Computed values

Compound  Space group  Theory  Mean atomic volume [Å^3/atom]
Ti₂AlN  P6₃/mmc, No. 194  PBEsol  13
MgMnRu₄Ga₂  P4/mmm, No. 123  LDA  13